With r2SCAN+rVV10, we obtain for the reaction Si-C + H2 → Si-H + H-C of one molecule with one Si-C bond in a-SiOCN containing 11 at.% H (Si40O40N18C10H14 cell) (at one 1.83 Å bond picked as typical, with the attacked Si bonded to 1 O, 1 N and 2 C, and the leaving C to 4 Si at angles of 105°, 107° and 117° to the bond, with the molecule beside it, before it reacts) (remark: the glass is a bond-switching model) an interatomic distance from the attacked Si center to the leaving-group C of 1.84 angstrom, a d(Si–H) between the attacked atom and the attacking atom from the molecule of 4.35 angstrom, a distance between the molecule's attacking and transferred hydrogen atoms of 0.75 angstrom and a separation between the departing carbon and the hydrogen being transferred of 5.52 angstrom.

With r2SCAN+rVV10, we obtain for the reaction Si-C + H2 → Si-H + H-C of one molecule with one Si-C bond in hydrogenated amorphous silicon carbide (SiC:H) with 42% H (modelled as Si40C44H60) (at one 1.94 Å bond picked for a low transition state, with the attacked Si bonded to 3 C and 1 Si, and the leaving C to 1 H and 3 Si at angles of 105°, 111° and 112° to the bond, in the product) (remark: the glass is a bond-switching model) an interatomic distance from the attacked Si center to the leaving-group C of 2.96 angstrom, a d(Si–H) between the attacked atom and the attacking atom from the molecule of 1.47 angstrom, a distance between the molecule's attacking and transferred hydrogen atoms of 1.86 angstrom and a separation between the departing carbon and the hydrogen being transferred of 1.09 angstrom.